With r2SCAN, we obtain for the (010) surface of Pt3P3S3Cl (space group Cc) a surface energy per unit area of 0.99 J/m².